Simulation summary

Compound & System & Theory & Remark & s-like net spin within the atom's PAW radius [electrons] & α minus β p-electron population in the atom's PAW sphere [electrons] & d-projected spin population within the atomic PAW sphere [electrons] \\
\hline
amorphous InGaZnO4 & In atom (neighbours O at 2.06, 2.13, 2.13, 2.24 and 2.33 Å; nearest metal In at 3.22 Å; 2.09 Å from the defect) at an O vacancy (charge +1; the missing O was bonded to 2 In, 1 Ga and 1 Zn; nearest metals In at 1.8 Å, In at 2.1 Å, Ga at 2.1 Å, Zn at 2.7 Å and In at 3.1 Å) & HSE06 on r²SCAN geometries & a learned potential made the glass & 0.046 & 0.031 & 0.011 \\